Computed values

| formula | space group | case | method | remark | result |
|---|---|---|---|---|---|
| non-crystalline In-Zn oxide of metal composition In:Zn = 2:1 | - | Zn atom (bonded to 4 O; 1.88 Å from the defect) at an O vacancy (charge +2; the missing O was bonded to 1 In and 3 Zn; nearest metals Zn at 1.9 Å, Zn at 2.3 Å, Zn at 2.4 Å, In at 2.5 Å and In at 3.3 Å) | LAK on r2SCAN geometries | such values missed their lab check; a learned potential made the glass | ⁶⁷Zn NQCC (C_Q) 22.9 MHz |
| W monomer on Cu(111) with a quarter of the first-layer atoms replaced by Sb | - | - | RPBE | not checked against measurements; the adatom is metastable, as it's lower once it enters or rearranges the surface; functionals disagree on its spin; the added element's arrangement is assumed | lowest-barrier direction's hop activation energy 0.529 eV; exchange diffusion barrier with a surface atom 0.720 eV |
| gaseous ZrCl3(hfac) | - | name: trichloro(hexafluoroacetylacetonato)zirconium | ωB97X-D3(BJ) | - | Zr Hirshfeld charge 0.65 e; minimum Hirshfeld charge on a single Cl atom -0.20 e; maximum Cl partial atomic charge (Hirshfeld) -0.18 e; net Hirshfeld charge on the coordinated hfac -0.10 e |
| otherwise hydrogen-terminated Si(001) 2x1 surface | - | reaction GeH3SiH3(g) → GeH3* + SiH3* (dissociative adsorption) at neighbouring atoms of two dimers in one row (bare Si and bare Si), periodic surface cell, 2.36 nm² | rev-vdW-DF2//r2SCAN+rVV10 | r2SCAN+rVV10 missed its lab check on barriers | activation energy with respect to the adsorbed reactant 0.27 eV; transition state energy with respect to the isolated reactants -0.36 eV; overall barrier height, largest energy difference between any state and a later, higher one 0.27 eV |
| non-crystalline In-Zn oxide of metal composition In:Zn = 5:1 | - | O atom (bonded to 4 In; 2.70 Å from the defect) at interstitial H (charge -1; as H on metal; nearest metals In at 1.8 Å, In at 2.2 Å, In at 2.8 Å, In at 3.0 Å and In at 3.3 Å) | r²SCAN | not checked against measurements; a learned potential made the glass; the structure isn't a minimum in HSE06; usually not the lowest form at this charge; without the cell's charged background, about 0.2 eV higher per unit of positive charge; with the core hole its sign may differ | initial-state O 1s core-level binding energy shift relative to the O average in the defect-free film -0.04 eV; initial-state O 1s core-level binding energy shift relative to the same atom in the defect-free structure 0.02 eV |
| ZrC | Fm3̄m | bound O–vacancy pair, with the vacancy on the Zr site,, 5-fold Zr-coordinated O, matrix C moved away from the lattice positions | RPBE on rescaled r2SCAN geometries | not checked against measurements; the lone vacancy reconstructs, with host C displaced off the lattice sites | Eb of interstitial O to the vacancy (no ZPE, Eb > 0 for attraction) 4.06 eV; energy released when the vacancy captures an interstitial O atom (positive if exothermic, with r²SCAN zero-point correction) 4.05 eV |
| the aqueous cleavage of the Si-O bond of Si(OH)2-O in the ring Si(OH)2O(SiH2O) (a cluster model of strained SiO2) by two HF | - | 3 further explicit waters, etchant at 1 mol/L, its parts already together, associative path | LC-ωPBE-D3(BJ)/SMD//B3LYP-D4 | this method missed its lab check; in ωB97M-V/SMD it lies below a neighboring minimum, so is no barrier from that side | ΔG‡ of TS2 (Si–O scission with 3 H transfers, 25 °C) measured from the separated reactants -11.1 kJ mol⁻¹ |
| monoclinic HfO2 | P21/c | Sr on Hf's site next to Zr on Hf's site, charge -1, spin 1/2, about C1 symmetry, nucleus: Hf with 7 O at 2.03 to 2.28 Å, 3.89 Å from the atom with the most spin | DD-PBE0 on HSE06 geometries | the isotropic part lacks core polarization | isotropic hyperfine coupling constant of ¹⁷⁷Hf 7.69 MHz; ¹⁷⁷Hf anisotropic hyperfine parameter b (A∥ = a + 2b) 3.40 MHz |
| Si-N bond scission by aqueous NH₃ in Si(NH₂)₃-NH₂ (a model cluster for Si3N4) | - | 3 extra explicit H2O, [etchant] = 1 M, associative pathway | DLPNO-CCSD(T)/CBS//B3LYP-D4 plus ωB97M-V/SMD solvation | this method missed its lab check | ΔGRC relative to isolated reactants (T = 25 °C) 21.6 kJ mol⁻¹; first transition-state free energy referenced to the reactants at infinite separation (silicon–nitrogen bond formation, 25 °C) 62.9 kJ mol⁻¹; ΔG of the first intermediate (adduct) vs. separated reactants at 25 °C 59.9 kJ mol⁻¹; ΔG(separated reactants → TS2) at 25 °C (H transfer) 73.4 kJ mol⁻¹; relative free energy at 25 °C of the adduct formed as the second intermediate, with the sum of the isolated reactants set to zero 66.1 kJ mol⁻¹; Gibbs free energy change at 25 °C from the isolated reactants to the third transition state (transfer of hydrogen) 76.3 kJ mol⁻¹ |
| 4H-SiC | P63mc | Mg on Si's site next to Sc on Si's site, 4H polytype, charge -1, Cs symmetry | PBEsol at r2SCAN's lattice | the ground state's spin is unsure | interatomic distance d_Mg–C from the defect Mg, averaged over 4 adjacent C atoms 2.076 angstrom |
| reaction Zr(CH3)CpCl2* → ZrCpCl2* + CH3* on Al-terminated D023-ZrAl3(110) | - | - | harmonic transition-state theory on RPBE//rev-vdW-DF2 | - | 200 °C forward rate constant, log10(k/s⁻¹) 12.8; 300 °C forward rate constant, log10(k/s⁻¹) 12.8; 400 °C forward rate constant, log10(k/s⁻¹) 12.8; log10(k_rev/s⁻¹) at 300 °C, per site at unit coverages 5.1 |
| an extra Ag atom in amorphous GeSe2 | - | charge +1, Fermi level at mid-gap, mean over cells' lowest sites | r2SCAN+rVV10 on r2SCAN geometries | not checked against measurements; a learned potential made the glass; the guest binds to a flaw of the glass in some cells; the glass settled further in some cells | solution energy relative to bulk Ag 0.18 eV; formation energy with μ_Ag set to the energy of an isolated Ag atom -2.99 eV |
| SiO₂ on the polar planes of Al₀.₂₅Ga₀.₇₅N | - | Al atom (bonded to 1 H at 1.73 Å and 4 N at 1.93 to 1.97 Å; bonded to the added H; 4.0 Å into the Al0.25Ga0.75N from the interface at the N face (000-1) of Al0.25Ga0.75N) at interstitial H (charge -1; 4.5 Å into the Al0.25Ga0.75N from the interface at the N face (000-1) of Al0.25Ga0.75N) in a stack | HSE06 | one small model of the interface | ground-state intrinsic atomic orbital (IAO) charge on the aluminum atom 1.03 e |
| adsorbate-free Ti(0001) surface | - | ordered monolayer of the amine C12H27N (R-NH2 → RNH2*, R = dodecyl), areal density 3.85 nm⁻², 2-molecule supercell | optB88-vdW on rev-vdW-DF2 geometries | not checked against measurements; r2SCAN+rVV10's magnetism here may be an artefact; noisy by about 0.05 eV | work function Φ of the uncoated substrate 4.58 eV |
| rutile GeO₂ | P4₂/mnm | N_O center, total spin moment of 0 μB in the +5 charge state and 1 μB in the +4 charge state, with a metastable structure in the +4 charge state | HISS | it has rearranged away from the named sites; the same atoms are lower as another defect; an unsure charge correction; from an extrapolated curve; such barriers missed their lab check, and real ones can be far lower | height of the crossing point above the initial-state minimum in the configuration coordinate diagram, electron capture at q = +5 0.00 eV; non-radiative electron-capture barrier by Marcus theory, starting from charge state +5 0.00 eV; Marcus barrier for valence-band hole capture by the +4 charge state 0.40 eV |
| GaN | - | (In_Ga–Hᵢ) defect complex, charge -1, atom: Ga with 1 H at 1.84 Å and 4 N at 1.95 to 2.01 Å, 1.8 Å from the defect | PBEsol ΔSCF on r2SCAN geometries | such values missed their lab check, which had only other elements | Ga 2p BE shift vs. pristine crystal -0.73 eV |
| β-Si₃N₄(0001) termination carrying 6.0 NH₂ + 6.0 NH per nm² | - | N atom (in a molecule with no bond to the surface; bonded to C and Mo; one of 2 alike) of intact adsorbed Mo(NtBu)2(NMe2)2, adsorbate coverage of 0.67 per nm² | PBEsol ΔSCF on r2SCAN+rVV10 geometries | not checked against measurements | core-level N 1s binding-energy shift (relative to N bonded to C and Mo in gaseous Mo(NtBu)2(NMe2)2) -0.59 eV |
| amorphous In-Ga-Zn oxide (In:Ga:Zn = 1:1:4) | - | Zn atom (with a share of the trapped electrons; neighbours O at 2.01, 2.05 and 2.08 Å; nearest metal Zn at 2.44 Å; 4.5 Å from the defect) at interstitial H (charge -1; as a hydroxyl; nearest metals Zn at 2.3 Å, Zn at 2.5 Å, Zn at 2.5 Å, Zn at 2.6 Å and Zn at 2.9 Å) | r²SCAN | a learned potential made the glass; metals trap two of the electrons, and in HSE06 such forms are almost never as stable as charge +1; includes a lasting rearrangement of the glass | s-electron gain inside the atomic sphere vs. the same atom with no defect 0.07 |
| perovskite-type SrTiO₃ in which barium replaces 4 of the strontium atoms and hafnium replaces 4 of the titanium atoms in 8 formula units | - | monoclinic Cc, single special quasirandom structure at zero stress, pseudocubic axes a ≤ b ≤ c | PBEsol | the same calculation in r2SCAN+rVV10 missed its lab check; omits the quantum motion that keeps real SrTiO3 non-polar | ω_soft (E ∥ a) 65 cm-1; soft TO mode frequency for E ∥ b 158 cm-1; frequency of the soft mode polarized along c 158 cm-1; soft-mode dielectric strength normalised to the sum over all polar phonons (E ∥ a) 0.16; ratio of the soft-mode dielectric strength to the ionic permittivity along b 0.11; ratio of the soft-mode dielectric strength to the ionic permittivity along c 0.11 |
| L1₂ Al₃Sc Σ11 (113)[11̄0] symmetric tilt grain boundary with Mg replacing Sc | - | solute coverage of 0.9 nm⁻² | PBEsol | not checked against measurements | most-stable-site segregation energy, bulk Al₃Sc same-site reference, negative when bound -0.66 eV |
| single Br atom on free-standing 1L h-BN with a four-atom vacancy of one B plus its three first neighbours | - | - | r2SCAN+rVV10 | barely checked against measurements | energy required to remove the atom from its most stable site to the free-atom state 1.77 eV; adsorption energy referenced to ½ Br₂, at the deepest site -0.62 eV; deepest-site energy referenced to an adatom on the defect-free sheet -1.25 eV |
| aqueous oxidation of the Si-P bond of SiH2(OH)-PH2 (a cluster model of phosphorus-doped silicon) by H2O2 with F⁻ | - | microsolvated by 3 additional waters, 1 M etchant with its components preassociated, oxidation via a stepwise route | ωB97M-V/SMD//B3LYP-D4 | this method missed its lab check | ΔGRC relative to isolated reactants (T = 25 °C) 10.3 kJ mol⁻¹; Gibbs free energy of the first transition state (Si-O bond formation and H transfer) relative to the separated reactants at 25 °C 54.5 kJ mol⁻¹; G(adduct intermediate) − G(separated reactants) at 25 °C 51.1 kJ mol⁻¹; relative free energy of TS2 with respect to the isolated reactants (P-O formation, Si-P and O-O bond cleavage, transfer of 2 H, at 25 °C) 81.3 kJ mol⁻¹; ΔG of the product complex vs. separated reactants (25 °C) -402.7 kJ mol⁻¹ |
| an O vacancy near the interface of amorphous Al2O3 on amorphous SiO2 | - | 3.2 Å into the amorphous Al2O3 from interface 2, at a site bonded to 3 Al | HISS | one site in one model; not converged with the cell's size; an unsure charge correction; a lower structure may be missing; the same calculation in HSE06 missed its lab check | effective Hubbard correlation energy U of the defect at charge +1 -1.13 eV |
| ligand-exchange pathway from RhHF₅ + BH₃ to RhH₂F₄ + BH₂F in the gas phase | - | - | CCSD(T)//ωB97X-D3(BJ) | not checked against measurements; a large T1 diagnostic; a species has a lower, rearranged form; a species is a high-lying quartet, not what would really form | 298 K reaction enthalpy -248.4 kJ mol⁻¹ |
| hydroxylated wurtzite ZnO(0001) with a bridging OH density of 5.6 × 10¹⁴ cm⁻² | - | C atom (in C2H5Zn; bonded to 2 H, C and Zn) of reacted ZnEt2 (split into C2H5Zn (on O) and C2H5 (on Zn)), adsorbate coverage of 0.92 per nm² | PBEsol ΔSCF on r2SCAN+rVV10 geometries | not checked against measurements; the slab has an unscreened polarization field; other products may be lower | C 1s core-level shift vs. C bonded to 2 H, C and Zn in gas-phase ZnEt2 -2.48 eV |
| OH-containing amorphous SiO₂ (OH/Si molar ratio 1/6, cell composition Si₃₆O₇₅H₆) | - | reaction Si-OH + HBr → Si-Br + H2O of one molecule with one Si-OH bond, at one 1.62 Å bond picked for a low transition state, with the attacked Si bonded to 4 O, and the leaving O to 1 H and 1 Si at an angle of 124° to the bond, with the molecule beside it, before it reacts | r2SCAN+rVV10 | the glass is a bond-switching model | r(Si_attacked–O_leaving) 1.62 angstrom; Si···Br separation of the attacked centre and the guest molecule's Br 4.28 angstrom; d(Br_molecule–H_transferred) 1.43 angstrom; interatomic distance between the departing O and the migrating H 2.93 angstrom |
| α-quartz SiO₂ | - | (S_O–Sn_Si) defect complex, total spin moment of 0 μB in the +2 charge state and 1 μB in the +1 charge state, with a metastable structure in the +2 charge state | r²SCAN | it has rearranged away from the named sites; one charge is never the lowest (negative U); one charge would lose its carrier to a band; such energies were too low in their lab check | vertical emission energy for recombination of a conduction band electron with the defect in charge state +2 3.79 eV; vertical photoionization energy for hole emission from charge state +2 2.81 eV |
| gaseous Zr2(C8H13O3)2(OiPr)6 (C8H13O3 has SMILES CC([O-])=CC(=O)OC(C)(C)C) | - | from the crystal, s.g. P1̄, 2 f.u./primitive cell | rev-vdW-DF2 | - | harmonic frequency of the softest vibrational mode 11 cm-1 |
| rutile tin dioxide | P4₂/mnm | erbium substituting for tin, q = -1 | r2SCAN + T-matrix | not checked against measurements; the defect's scattering is probably a little low; a charged defect's resonance can depend on the cell's size | ν_res, lowest resonant scattering frequency of phonons, sharp or broad, from phase shifts 2.1 THz |
| P42/nmc tetragonal Hf₀.₅Zr₀.₅O₂, Ba on 3.12% of cation sites, compensating O vacancies on 1.56% of O sites | - | epitaxial constraint: polar phase (111), biaxial strain -1%, orientation of lowest energy for this phase, 1 SQS, Zr₁₆Hf₁₅BaO₆₃ | HSE06 on r2SCAN+rVV10 geometries | the same calculation in r2SCAN+rVV10 missed its lab check; the tetragonal cell is distorted, and is tetragonal only on average | energy relative to the polar orthorhombic Pca2_1 film 29.7 meV per formula unit |
| shorted MIM capacitor with a wurtzite Al₀.₆₇Sc₀.₃₃N(0001) dielectric and Mo(110) electrodes | - | 8 cation planes thick, ordered alloy with zigzag chains of the rarer cation, bcc Mo strained to fit the film, abrupt single-domain model, with Al in place of all the outermost cations at its top interface, at the top electrode | LDA on r2SCAN+rVV10 geometries | the same calculation in r2SCAN+rVV10 missed its lab check; includes any change in the interface's bonding | electron barrier with polarization pointing away from the electrode minus that with it pointing toward the electrode -0.33 eV |
| CoAl | Pm3̄m | Pᵢ center, additional low-lying site, P located 1.03 Å from the nearest unrelaxed Co position and adjacent to 3 Co and 2 Al, host Co relaxed away from the lattice sites | r²SCAN | run without spin, though r2SCAN would give the crystal moments | d_min(P-Co) 1.91 angstrom; d_min(P-Al) 2.17 angstrom |